DFT results

r²SCAN+rVV10//rev-vdW-DF2 run on CH4 on CH3/Mo(321) at a precoverage of 7.2 CH3/nm², periodic surface cell of 1.11 square nanometres (remark: the same calculation in rev-vdW-DF2 missed its lab check on clean surfaces; the search may have missed a lower arrangement of the layer) finished: adsorption energy (negative values indicate binding) = -0.22 eV, adsorption energy difference from the bare surface (positive if weaker) = 0.12 eV